Simulation summary

Compound, Space group, Functional, Result
trigonal TaNi₂P₂, No. 164, r²SCAN, lattice constant a 3.665 Å; lattice constant c 5.755 Å; density 8.934 g/cm³; mean distance to the nearest neighbour 2.256 Å; shortest distance between two atoms 2.171 Å
hexagonal SnZnTe₂, No. 186, r²SCAN, hole mass (harmonic mean over directions) 0.283 m_e